Computed values

## 2H-molybdenum ditelluride (space group P6₃/mmc), Ir substituting for Mo
r²SCAN+rVV10 results
remark: this charge state isn't settled
Bader charge of the Ir atom in charge state +2: -0.49 e
Bader charge of the Ir atom in charge state -1: -0.49 e